First-principles data

Crystal & Symmetry & System & Functional & min. Ga-P distance at max. stress (neighbors defined at zero strain) [Å] & Length of the longest original Ga–P bond at the stress maximum [Å] & min. In-P distance at max. stress (neighbors defined at zero strain) [Å] & Length of the longest original In–P bond at the stress maximum [Å] \\
\hline
InP & F-43m & ordered alloy with Ga on 1 of 8 In sites, neutral In7GaP8 cell of symmetry F-43m, in tension along [111], other stresses relaxed & r²SCAN & 2.41 & 2.94 & 2.57 & 2.85 \\